First-principles data

When Nb5Se4(100) on top of HgF2(111) is calculated with r2SCAN+rVV10 (remark: this method failed a lab check: work of separation), the separation work is 1.70 J/m^2.
We ran r2SCAN+rVV10 on P63/mmc Pt2Si3(0001) on Pm-3m ThTe(110) and found that its separation work is 2.12 J/m^2, its minimum atom–atom distance between film and substrate is 2.80 Å and its Φ(film) − Φ(substrate) is 1.85 eV.
We ran r2SCAN+rVV10 on LaAsTe(100) on top of Cu2HgSiS4(110), lattice match 2 and found that its separation work is 1.15 J/m^2, its minimum atom–atom distance between film and substrate is 2.43 Å and its interfacial dipole energy is -1.83 eV.
When Pt(110) on top of Nb3B2(110), lattice match 2 is calculated with r2SCAN+rVV10, the separation work is 5.79 J/m^2, the minimum atom–atom distance between film and substrate is 2.20 Å and the Φ(film) − Φ(substrate) is 1.72 eV.